First-principles data

We ran DFT-HSE06 on the H$_{\mathrm{i}}$–V$_{\mathrm{Zn}}$ pair in zinc oxide (ZnO) (charge 0, spin 1/2, about C1 symmetry, nucleus: Zn with 4 O at 1.93 to 2.01 Å, 2.01 Å from the atom with the most spin) and found that its ⁶⁷Zn quadrupolar coupling constant C$_Q$ is 17.7 MHz, its asymmetry parameter η is 0.07, its site spin magnetisation (Voronoi-cell integration) is 0.008 electrons, its s-orbital spin population in the atom's PAW sphere is -0.005 electrons, its PAW-sphere p spin population of the atom is -0.006 electrons and its d-orbital spin population in the atom's PAW sphere is 0.019 electrons.
We ran PBEsol on HSE06 geometries on Zn$_{\mathrm{Ga}}$ in IGZO (InGaZnO$_4$) (space group P2/m, No. 10) (Ga and Zn ordered in rows, charge 0, spin 1/2, about Cs symmetry, nucleus: Zn with 5 O at 1.96 to 2.17 Å, 2.07 Å from the atom with the most spin, mean of 2 alike) and found that its ⁶⁷Zn quadrupolar coupling constant C$_Q$ is 12.0 MHz and its site spin magnetisation (Voronoi-cell integration) is 0.021 electrons.
When the Zn$_{\mathrm{Si}}$–Ge$_{\mathrm{Si}}$ pair in silicon (Si) (charge 0, spin 1, about Cs symmetry, nucleus: Zn with 3 Si at 2.33 to 2.44 Å and 1 Ge at 2.50 Å, part of the defect, 2.5 Å from the atom with the most spin) is calculated with DFT-HSE06 (remark: the ground state is unsure), the ⁶⁷Zn quadrupolar coupling constant C$_Q$ is -33.3 MHz, the asymmetry parameter η is 0.23, the site spin magnetisation (Voronoi-cell integration) is 0.246 electrons, the s-orbital spin population in the atom's PAW sphere is -0.005 electrons, the PAW-sphere p spin population of the atom is 0.114 electrons and the d-orbital spin population in the atom's PAW sphere is 0.017 electrons.